Crystal; Space group; Theory; Result
YTa2N4; Cmcm; r²SCAN; "real part of the dielectric function at 633 nm 7.5; imaginary part of the dielectric function at 633 nm 6.1"
Ta2V3Si4; #14; r²SCAN; "Ta 5d projected DOS at the Fermi level (states/eV per Ta atom) 0.62; V 3d projected DOS at the Fermi level (states/eV per V atom) 1.22; Si 3p projected DOS at the Fermi level (states/eV per Si atom) 0.082"